tetragonal SrTiO3 (space group I4/mcm) by DFT-r2SCAN => energy released on reacting with solid Si 0.34 eV per Si atom, first-stage gravimetric Si uptake capacity 30.6 %
Au2Ca3In (space group #123) by DFT-r2SCAN => magnetization M 0.00 μB/atom
thallium bismuth diselenide (space group #166) by DFT-PBE => computed difference between the minimum direct gap and the fundamental band gap of the freestanding monolayer 0.36 eV, ionisation energy of a free-standing layer 5.11 eV, work function difference ΔΦ between the two faces of a free-standing layer 1.69 eV, computed bulk-to-monolayer band-gap widening 0.50 eV, net magnetic moment per unit area of a freestanding monolayer 0 μB per nm²
Cs2CuF5 (space group #139) by DFT-PBE => crystal density 3.91 g/cm^3, decomposition energy (negative if stable) -18 meV atom⁻¹, cohesive energy of the solid 3.51 eV/atom
CdHgP2S6 (space group #163) by r2SCAN+rVV10 => crystal density 4.28 g/cm^3, decomposition energy (negative if stable) 10 meV atom⁻¹, cohesive energy of the solid 3.17 eV/atom
W10Si20N40Se3 (space group C2) by r2SCAN+rVV10 => average volume per atom 12.1 Å³/atom
Co2GaNi (space group #119) by DFT-PBE => computed bandgap energy 0.00 eV
AuNa3S2 (space group #72) by DFT-r2SCAN => electronic part of the relative permittivity at the r²SCAN level 3.96